Simulation summary

clean (0001) surface of Ru, reaction AlMe2* → AlMe* + Me* (further dissociation; following AlMe3 → AlMe2* + Me*; the grafted Al is bonded to three Ru of the surface), A = 1.01 nm² per surface cell by r²SCAN+rVV10 (remark: not checked against measurements; a ligand had already left the adsorbed group, unlike in the equation; the starting fragment isn't quite the equation's; the surface rearranged as it relaxed) → ΔE to the best-site product found 0.33 eV
GaN (10-10) surface, otherwise clean, reaction H* + H* → H2(g) (recombinative desorption) at two bonded surface atoms (Al-H and N-H), A = 1.32 nm² per surface cell by rev-vdW-DF2//r²SCAN+rVV10 (remark: not checked against measurements) → reaction energy with products at infinite separation 1.58 eV, reaction energy, final state = products on the surface before desorption 1.38 eV, desorption energy of the gas-phase product 0.20 eV